MoBr4_ads on molybdenum (321) | optB88-vdW//rev-vdW-DF2 (remark: the same calculation in rev-vdW-DF2 missed its lab check on binding energies) | free energy of adsorption with harmonic vibrational contributions at 200 °C and 10 Pa -5.03 eV | free energy of adsorption with harmonic vibrational contributions at 300 °C and 10 Pa -4.74 eV | free energy of adsorption with harmonic vibrational contributions at 400 °C and 10 Pa -4.46 eV
the reaction CH2NH* → CHNH* + H* on Si-terminated C49-TiSi2(021) (axes a < c < b) | harmonic transition-state theory on rev-vdW-DF2 (remark: this method missed its lab check on barriers) | common logarithm of the rate constant of the back reaction in s⁻¹ per site, at 300 °C and unit coverages 7.2 | common logarithm of the reaction probability per molecule striking the surface from the gas at 300 °C 0.0
the reaction PO* → O* + P* on Co/Si-terminated CoSi(100) | rev-vdW-DF2 (remark: this method missed its lab check) | activation barrier relative to the adsorbed reactant 0.23 eV
Gd,Ge-codoped polar orthorhombic (Pca2_1) HfO2 with Gd on 12.5% and Ge on 6.25% of the cation sites and compensating vacancies on 3.12% of the O sites, 0 GPa, Hf26Gd4Ge2O62 quasirandom supercell, single configuration, single domain, 1-axis on the long axis, 3-axis on the polarization vector as defined from cubic fluorite | LDA (remark: not checked against measurements) | elastic stiffness constant C44 65 GPa | elastic stiffness constant C55 45 GPa | elastic stiffness constant C66 96 GPa
gas-phase dissociative electron attachment e⁻ + TeEtF → TeEt + F⁻ | CCSD(T)//ωB97X-D3(BJ) (remark: not checked against measurements) | reaction threshold energy from thermochemistry at 0 K 0.26 eV
bare Ru(0001) surface, reaction Hf(NMe2)4 → C8H23HfN4* + H* (by C-H scission; Hf(NMe2)4 = tetrakis(dimethylamido)hafnium) at a full inhibitor layer of hexamethyldisilazane (bound by SiMe3(NHSiMe3) → Si2C6H18N* + ½ H2; 1.9 per nm²), lateral cell area: 1.57 nm² | rev-vdW-DF2//r2SCAN+rVV10 (remark: not checked against measurements; other bonds change too) | ETS relative to the separated reactants 0.31 eV | energy barrier with respect to the adsorbed state 0.84 eV | increase in TS energy caused by the inhibitor, relative to the uninhibited surface, each at its best site 3.15 eV | final-state energy with products adsorbed, relative to reactants at infinite separation -0.56 eV
gas-phase reaction MoOF4 + Si(OH)2(OSiH3)2 → MoO(OSi(OH)(OSiH3)2)F3 + HF, second reactant: a molecular model of a geminal silanol; surface modeled: silica | r2SCAN-D4//ωB97X-D3(BJ) (remark: not checked against measurements; the new group bends back onto the metal, which a surface may not allow) | H(products) − H(reactants) at 298 K -5.5 kJ mol⁻¹
amorphous In-Ga-Zn oxide (In:Ga:Zn = 4:1:1), nearest metal to an H on metal at an O vacancy holding one H (charge +1) | r2SCAN ΔSCF (remark: not checked against measurements; a learned potential made the glass; some sites include a lasting rearrangement of the glass) | 1σ width of the In 3d core-level shift (CLS) distribution for the 8 sites where that species is In 0.19 eV
Al(OH)2⁺ formation from gas-phase AlF(OH)2 (e⁻ + AlF(OH)2 → Al(OH)2⁺ + F + 2e⁻) | ωB97M-V//ωB97X-D3(BJ) (remark: not checked against measurements; a structure keeps a stray imaginary mode) | reaction threshold energy from thermochemistry at 0 K 13.92 eV
Ta-doped InGaZnO4 (R3m, 11.1% of Ga sites substituted, 1.4×10²¹ cm⁻³), crystalline, separate Ga and Zn layers, periodic dopants (q = 0), undoped r2SCAN cell, w/o SOC | TASK on r2SCAN geometries (remark: not checked against measurements) | mean energy of the lowest Ta d level in the conduction band (above the valence band edge) 4.50 eV | bottom of the lowest Ta d level in the conduction band (above the valence band edge) 4.33 eV | top of the lowest Ta d level in the conduction band (above the valence band edge) 4.55 eV | filling of the lowest Ta d level in the conduction band 1 % | share on Ta of the lowest Ta d level in the conduction band 66 %
Al2O3 on Al0.25Ga0.75N(0001), Ga atom (bonded to 2 N at 2.00 to 2.01 Å and 1 Al at 2.77 Å; 2.3 Å from the defect's centre; 0.5 Å into the Al0.25Ga0.75N from the interface at the Ga face (0001) of Al0.25Ga0.75N) at an N vacancy (charge +1; 1.5 Å into the Al0.25Ga0.75N from the interface at the Ga face (0001) of Al0.25Ga0.75N) in a stack | r2SCAN ΔSCF on HSE06 geometries (remark: atoms' shifts narrowly missed their lab check; one small model of the interface; the glass has partly ordered; includes a wider rearrangement of the stack; atoms move off their sites) | EB(Ga 2p, with defect) − EB(Ga 2p, same atom without defect) -0.27 eV
Σ3 (22-1)/(001)[1-10] asymmetric tilt grain boundary in fcc Au | PBEsol (remark: not checked against measurements) | W_sep (work of separation) 1.95 J/m²
amorphous InGaZnO4 (cooled at 3 K/ps), Zn atom (bonded to 3 O and 1 H; to 4 O without the defect; 1.70 Å from the defect) at an O vacancy holding two H (charge +2; as one H on metal and a hydroxyl; the missing O was bonded to 1 In, 1 Ga and 2 Zn; nearest metals Ga at 1.9 Å, Zn at 2.1 Å, Zn at 2.5 Å, In at 2.6 Å and Ga at 3.5 Å) | LAK on r2SCAN geometries (remark: such values missed their lab check; a learned potential made the glass; includes a lasting rearrangement of the glass) | ⁶⁷Zn quadrupolar coupling constant C_Q 14.1 MHz
bcc Mo(110) / D022 Al3Hf(112) junction, bottom-up layer order, 12:3 surface-cell ratio, up to 0.8% applied strain, close-packed rows parallel | PBEsol (remark: the same calculation in r2SCAN missed its lab check; an idealized interface) | work of adhesion of Al3Hf on Mo 4.30 J/m²
MgO (space group Fm-3m), Ni migration by the vacancy mechanism, path: the lowest for long-range travel, on Mg's site, paired with a vacancy of Mg, charge -2 | HSE06 (remark: a rival form or path lies close; the supercell may bias an open shell's anisotropy; not checked against measurements) | ΔP_min, lowest principal value of the transition-state elastic dipole tensor less the orientational average of the ground-state one (P > 0 for expansion) 1.0 eV | ΔP2 (ΔP1 ≤ ΔP2 ≤ ΔP3), principal values of the saddle-point elastic dipole minus the orientation-averaged ground-state dipole, positive = expansive 1.4 eV | largest eigenvalue of ΔPij = Pij(saddle) − ⟨Pij(ground state)⟩ averaged over orientations (positive for lattice expansion) 14.4 eV
(101) surface of α-cristobalite SiO2 with 4.9 Q³ silanols/nm², band of the antisymmetric Mo-Cl stretch of Cl bonded to Mo (the lower in wavenumber of 2 such; one mode per cell) at the reacting site before the step O-MoCl4* + H2O + H2O → O-MoCl3(OH)* + HCl + H2O (earlier: MoCl5 binds at O-H and loses Cl as HCl), lateral cell size 1.6 nm² | r2SCAN+rVV10 | mean internuclear distance r of the bonds taking part in the stretch 2.293 Å | Cartesian interatomic force constant along the bond 11.0 eV/Å²
gaseous IrO(OH), name: hydroxooxoiridium | ωB97M-V//ωB97X-D3(BJ) | iridium 6s content of the orbital vacated by vertical electron removal 52 % | iridium 5d content of the orbital vacated by vertical electron removal 35 % | oxygen 2p content of the orbital vacated by vertical electron removal 12 % | RMS radius of the vertically ionized orbital 1.4 Å
amorphous 3:1:2 indium-gallium-zinc oxide, O atom (bonded to 1 In and 2 Ga; 2.78 Å from the defect) at an O vacancy holding one H (charge -1; as H on metal; the missing O was bonded to 2 In and 1 Ga; nearest metals Ga at 1.8 Å, In at 2.2 Å, In at 2.4 Å, Ga at 3.4 Å and Zn at 3.5 Å) | LAK on r2SCAN geometries (remark: such values missed their lab check; a learned potential made the glass; it may ionize in a larger cell; metals trap two of the electrons, and in HSE06 such forms are almost never as stable as charge +1) | ¹⁷O C_Q 4.07 MHz
SiBrCl* → SiBr* + Cl* on the Si-terminated Mo3Si(110) surface | r2SCAN+rVV10//rev-vdW-DF2 (remark: the same calculation in rev-vdW-DF2 missed its lab check) | activation barrier relative to the adsorbed reactant 0.54 eV
amorphous HfO2 with 6.7 OH/nm², reaction [C4H10O3P]* + Ru(tmm)(CO)3 → [C4H10O3P]Ru(tmm)(CO)2* + CO (Ru(tmm)(CO)3 = tricarbonyl(trimethylenemethane)ruthenium) at a full inhibitor layer of butylphosphonic acid (bound by BuPO3H2 + OH* → PC4H10O3* + H2O; 3.3 per nm²), less one molecule per cell,, at a gas pressure of 10 Pa, in a 1.19 nm² simulation cell | transition-state theory on rev-vdW-DF2//r2SCAN+rVV10 (remark: not checked against measurements; one patch of a glass that a learned potential made; the separated products may be too high; with estimated vibrations) | Arrhenius activation energy of the gaseous product's desorption step, 250 °C 0.09 eV | log10 of the rate coefficient for desorption of the gaseous product in s⁻¹ at 250 °C 13.0
Ti-doped antipolar orthorhombic Pbca Hf0.5Zr0.5O2 with 6.25% of the cation sites occupied by Ti, -2% biaxial strain relative to the polar phase's (111) plane, lowest-energy orientation for this phase, one Hf15Zr15Ti2O64 SQS cell | r2SCAN+rVV10 | ECN of O 3.4 | average bond length lav of O 2.116 Å
isolated slab with 8 metal-atom layers built from bulk ferroelectric Pca21 ZrO2 in the (011) orientation, polar c axis, 1×2 supercell, 3 OH⁻ adsorbed on the positive surface and as many H⁺ on the negative surface per 76 Å² cell | one-shot HSE06 on r2SCAN+rVV10 orbitals and geometries (remark: not checked against measurements; it may have no barrier to the lower form; sensitive to the arrangement of H; only metastable; the k-mesh can miss a band edge) | bulk-referenced electron affinity (positive polarization face) 1.74 eV | depth of the bulk conduction band minimum below the vacuum level of the negative polar face 1.76 eV
gas-phase dissociative ionization e⁻ + Ru(CO)2(PMe3) → Ru(CO)(PMe3)⁺ + CO + 2 e⁻ | ωB97M-V//ωB97X-D3(BJ) (remark: not checked against measurements; far from the other functionals) | reaction threshold energy from thermochemistry at 0 K 7.48 eV
amorphous 3:1:1 indium-gallium-zinc oxide, Ga atom (bonded to 4 O; 3.40 Å from the defect) at interstitial H (charge +1; as a hydroxyl; nearest metals Ga at 2.6 Å, In at 2.6 Å, In at 2.6 Å, In at 3.0 Å and Zn at 3.2 Å) | r2SCAN (remark: not checked against measurements; a learned potential made the glass; without the cell's charged background, about 0.2 eV higher per unit of positive charge; with the core hole its sign may differ) | ΔEB(Ga 1s, initial state) with respect to the pristine-film Ga average 0.12 eV | Ga 1s binding energy shift in the initial-state approximation, relative to the same atom without the defect 0.01 eV
TiN(100) (clean surface), MoF6 adsorbed on a full inhibitor layer of ethanol (bound by EtOH → C2H5O* + ½ H2; 6.7 per nm²), at a gas pressure of 10 Pa, in a 1.78 nm² simulation cell | transition-state theory on r2SCAN+rVV10 (remark: not checked against measurements; each molecule is taken to wait as the bound ion; it binds more strongly between the inhibitors; its electronic state is in doubt; the adsorbed precursor is ionized, so this holds only at about one per cell; with estimated vibrations) | common logarithm of the fraction of sites occupied by the intact molecule at equilibrium at 400 °C, disregarding reactions -0.6
two-step Ir-on-Ir(111) thermal ALD (first Ir(MeCp)(1,3-cyclohexadiene), then H2O), doses: 10 Pa for 2 s then 100 Pa for 10 s, with 5 s purges, chd: 1,3-cyclohexadiene | a mean-field microkinetic model on r2SCAN+rVV10//rev-vdW-DF2 (worse than guessing on published processes) (remark: this model missed its lab check; the model has no sink for the precursor's carbon, so any that stays limits growth; no sign that the precursor is stable) | upper temperature limit of the ALD window (scanned from 50 to 400 °C) 400 °C
Al5Mo (space group R-3c), Mo_Al defect, aluminum site at Wyckoff position 18e | PBEsol + defect scattering theory (remark: not checked against measurements) | isotropic average of the dilute-limit defect resistivity per at.% 98.7 μΩ cm per at.%
gaseous MgMe, name: methylmagnesium | CCSD(T)//ωB97X-D3(BJ) (remark: not checked against measurements) | vertical ionization energy 6.60 eV | first adiabatic ionization energy 6.58 eV | vertical electron affinity (VEA) 0.87 eV | adiabatic electron affinity EA_ad 0.94 eV | anion VDE 0.92 eV
the aqueous cleavage of the Ge-O bond of Ge(OH)3-OSiH3 (a cluster model of SiGe's oxide) by HCl, 3 further explicit waters, etchant at 1 mol/L, its parts already together, associative path | PBE0-D3(BJ)/SMD//B3LYP-D4 (remark: this method missed its lab check) | G_rel of the reactant complex (RC) at 25 °C, with the infinitely separated reactants set to zero 9.1 kJ mol⁻¹ | free energy of the Ge–Cl bond-forming transition state TS1 relative to the isolated reactants at 25 °C 28.5 kJ mol⁻¹ | Gibbs free energy of the first intermediate (adduct) relative to the separated reactants at 25 °C 20.2 kJ mol⁻¹ | Gibbs energy ΔG at 25 °C of transition state 2 (2 hydrogen transfers) referenced to infinitely separated reactants 29.3 kJ mol⁻¹ | relative Gibbs energy of the adduct INT2 (25 °C, separated reactants as zero) 31.9 kJ mol⁻¹ | free energy at 25 °C of the third activated complex (cleavage of the Ge-O bond) with the separated reactants taken as zero 35.5 kJ mol⁻¹
bare Ru(0001) against SiOCH (modelled by methylated amorphous SiO2 with 2.8 Si-CH3 and 1.4 OH per nm²), initial uptake of (2,4-dimethylpentadienyl)(ethylcyclopentadienyl)ruthenium with no inhibitor, precursor gas at 10 Pa | transition-state theory on r2SCAN+rVV10 (no better than guessing on published processes) (remark: this method missed its lab check on sticking probabilities; first steps on ideal surfaces, not a film's selectivity; one patch of a glass that a learned potential made; the limits are for a further step that takes 1 s or no time; the slab may have a lower form; this approach missed its lab check on selectivity; uptake on Ru(0001) may be too high; uptake on SiOCH may be too low) | lower limit of the common logarithm of the Ru(0001)-to-SiOCH uptake-rate ratio at 150 °C 11.2 | upper bound of log_10(r_Ru(0001)/r_SiOCH), r = uptake rate, at 150 °C 12.7
HF-treated ZnO(10-10) (wurtzite, bare before treatment, 0.7 molecules adsorbed per nm²), lateral cell area of 1.34 nm² | r2SCAN+rVV10 | highest occupied energy level of the slab with respect to vacuum -5.97 eV | CBM of the slab vs. vacuum -4.69 eV
AlN (aluminum nitride) (space group P63mc), wurtzite, (11-22)[-1-123] shear, all other stress components relaxed | r2SCAN (remark: this method missed its lab check) | ideal shear strength τ_max (first peak of true stress vs. strain) 22.2 GPa | theoretical strength as a fraction of the shear modulus (τth/μ) 0.157